First-principles data

- Na3Sr3AlAs4 (P63mc): r²SCAN + SOC r2SCAN gap with SOC 1.18 eV
- CsRuSe2 (C2/c): r²SCAN+rVV10 electron density-of-states effective mass 5.4 mₑ, conduction-band effective DOS at 300 K 3.1e+20 cm^-3, energy of the next same-spin conduction band above the lowest conduction band 0.41 eV, mh* 1.7 mₑ, DOS effective mass m*_DOS (holes) 2.7 mₑ, Nv at 300 K 1.1e+20 cm^-3
- La2NiAg3 (Pmm2): r²SCAN Fermi-level density of states 0.75 per eV per atom
- CoNiAs (P4/nmm): r²SCAN volume-specific absorption cross-section σ_abs/V of a small sphere in H₂O (400–700 nm) 17 μm²/μm³, volume-specific absorption cross-section σ_abs/V of a small sphere in H₂O (700–1350 nm) 4.0 μm²/μm³